* YTaCu2Si4 [P4mm]: rSCAN (remark: doubtful: it includes the strain energy of another functional's geometry) E_form -0.37 eV per atom
* CuZnGaSb₂ [Pmmm]: r2SCAN (remark: doubtful: it includes the strain energy of another functional's geometry) E_form 0.23 eV per atom
* ordered PbSe₀.₂₅S₀.₂₅Te₀.₅ [P2/m]: PBE (remark: doubtful: it includes the strain energy of another functional's geometry) E_form -0.46 eV per atom
* AuNi₂ [Immm]: MACE-MPA-0 (machine-learned potential) E_form 0.11 eV per atom